First-principles data

Ba3Sb2O8 (space group R-3m, No. 166) was studied in r2SCAN, where its theoretical density equals 5.69 g/cm^3, its energy relative to competing phases equals 60 meV/atom and its atomization energy per atom equals 4.91 eV atom⁻¹. P_S in K4BaY6S12 (space group C2/m, No. 12) was studied in the study of a defect (r²SCAN+rVV10, against HSE06's band edges), where its formation energy of the defect with the Fermi level at mid-gap, under growth conditions that favour it equals 1.43 eV. Cs3Mg3CH3Br8 (space group Ama2, No. 40) was studied in r²SCAN+rVV10, where its K0 equals 19 GPa. Cd(OH)F (space group R3m) was studied in r²SCAN+rVV10, where its E_f equals -1.68 eV atom⁻¹. A (100) slab of K2In(HF2)S2 (space group C222_1, No. 20) was studied in r²SCAN+rVV10, where its specific surface energy equals 0.48 J/m2. Na2Mg5B4N8 (space group C222, No. 21) was studied in r2SCAN, where its E_f equals -0.99 eV atom⁻¹. Within r2SCAN, Cs3KLi2(PO4)2 (space group P2_1/m, No. 11) is found to have an E_f of -2.45 eV atom⁻¹. Within r²SCAN+rVV10, a (121) slab of TbRhO3 (space group P2_1/m, No. 11) (remark: 4f levels left out) is found to have a semilocal IP of 5.52 eV and a semi-local DFT electron affinity (EA) of 4.52 eV. Mn2FeRh4Sb (space group Pmmn, No. 59) was studied in r2SCAN, where its E_f equals -0.43 eV atom⁻¹. Within r2SCAN, YFe11Si (space group P4/nmm, No. 129) is found to have a surface energy of the most stable facet and termination of 0.75 J/m2 and a work function ϕ of the energetically favoured termination of the easiest-to-form crystal face of 2.51 eV. Within r2SCAN, KLa3Hf4Sb2Te2O24 (space group P-3, No. 147) is found to have a magnetic moment per atom of 0.00 μB per atom. Within r2SCAN, Ca16Hf15TeO48 (space group P1, No. 1) is found to have a theoretical density of 6.85 g/cm^3, an energy relative to competing phases of 22 meV/atom and an atomization energy per atom of 6.88 eV atom⁻¹. LuBeAl20B41 (space group P-6, No. 174) was studied in r2SCAN, where its theoretical density equals 3.56 g/cm^3, its atomization energy per atom equals 5.36 eV atom⁻¹ and its D(EF) equals 0.117 per eV per atom. The (210) surface of BaPdAl (space group P213) was studied in r2SCAN, where its E_vac − EF equals 2.95 eV. Within r2SCAN, ordered Ga0.5Al0.5N (space group Pna2_1, No. 33) is found to have an elastic shear modulus of 123 GPa and a Young modulus of 307 GPa. Within r2SCAN, In3B7N10 (space group P-6, No. 174) is found to have an E_f of -0.91 eV atom⁻¹. Hf3Si4AsTe (space group Cmcm) was studied in r2SCAN, where its calculated bandgap energy equals 0.00 eV. BeSiN2 (space group Pca2_1, No. 29) was studied in r2SCAN, where its m*_DOS,e equals 0.46 mₑ, its hole density-of-states effective mass equals 3.47 mₑ, its minimum CB to CB+1 separation ΔE_min around the CBM equals 0.68 eV, its m*e along the lightest axis equals 0.39 mₑ, its largest principal value of the conduction-band effective mass tensor equals 0.53 mₑ and its abs(Ec↑ − Ec↓) equals 0.00 eV. Within r2SCAN, the (210) surface of Ti3TaIr2O (space group Fd-3m) is found to have a specific surface energy of 2.52 J/m2. ordered W0.5Mo0.5O3 (space group Pc, No. 7) was studied in r2SCAN, where its K0 equals 43 GPa. Within r²SCAN+rVV10, rock-salt CdTe (space group Fm-3m) is found to have a lowest antisite pair formation energy of 1.60 eV. VO2 (space group P4/nmm) was studied in HSE06, where its magnetic moment per atom equals 0.00 μB per atom. Within r²SCAN+rVV10, La5Ni3Ga2Si3BrF (space group R3m, No. 160) is found to have an atomization energy per atom of 5.12 eV atom⁻¹ and a D(EF) of 0.597 per eV per atom. Y2NF3 (space group I-42d, No. 122) was studied in r²SCAN0, where its E_f equals -3.67 eV atom⁻¹. Within HSE06, Lu2YN3 (space group P-3m1) is found to have a calculated bandgap energy of 0.93 eV. BaLaPt4 (space group F-43m) (face: (1 0 0)) was studied in r2SCAN, where its Wulff-averaged surface energy equals 0.98 J/m2, its largest {hkl} Wulff area fraction equals 42 %, its flatness of the Wulff construction equals 1, its elongation of the Wulff shape equals 1, its Wadell sphericity of the Wulff polyhedron equals 0.96 and its ΔEf (5 nm particle) equals -0.823 eV atom⁻¹. AgCuMgSiTe4 (space group Pc) was studied in r²SCAN+rVV10, without spin-orbit coupling, over all directions, where its effective mass of electrons equals 0.52 mₑ. Within HSE06, FrSiON (space group Cmce, No. 64) is found to have a calculated minimum direct band gap of 2.99 eV. Within r2SCAN, the (010) surface of CsRe2O6 (space group Cmmm) is found to have a specific surface energy of 0.28 J/m2. Ba2CuO3 (space group Immm) was studied in r²SCAN+U, where its magnetic moment per atom equals 0.00 μB per atom. WOs3B6 (space group P-6m2, No. 187) was studied in r2SCAN, where its elastic shear modulus equals 231 GPa and its Young modulus equals 569 GPa. Zn29SiTe24S6 (space group P1, No. 1) was studied in HSEsol, where its E_f equals -0.58 eV atom⁻¹.